Simulation summary

[PET-OMAD-S (machine-learned potential)] Ga6NP4As [No. 156]: average volume per atom = 19 Å³/atom
[PET-OMAD-S (machine-learned potential)] intermetallic Nb3Mo5 [No. 115]: average volume per atom = 16 Å³/atom